compound & case & functional & remark & Fermi level, counted upwards from the conduction band minimum, at which the ion takes two electrons and parts into a neutral O vacancy and a distant ion (charge +1) [eV] \\
\hline
Cl on O's site in amorphous InGaZnO4 & at an O site originally bonded to Ga at 1.83 Å, In at 2.11 Å, In at 2.18 Å, In at 2.27 Å & hybrid DFT (HSE06) & a learned potential made the glass; not checked against measurements; one site in one model; a lower form of another sort isn't counted & -0.39 \\